First-principles data

AgMnInS3 (P1), +1% biaxial strain in the (001) plane | r²SCAN | average volume per atom: 23.8 Å3/atom